Calculated properties

the Cu2 Si1 Te3 (010) surface (Fdd2, #43) (6.2 Å film) was studied in PBEsol, where its avg. NN distance rNN equals 2.467 Å, its slab thickness between the outermost nuclei equals 4.687 Å and its separation of the closest pair of atoms equals 2.344 Å.
A (100) slab of Zr₂Co₂Au intermetallic (P4/mbm, #127) (3.4 Å film) was studied in r2SCAN, where its avg. NN distance rNN equals 2.599 Å, its slab thickness between the outermost nuclei equals 2.030 Å and its separation of the closest pair of atoms equals 2.547 Å.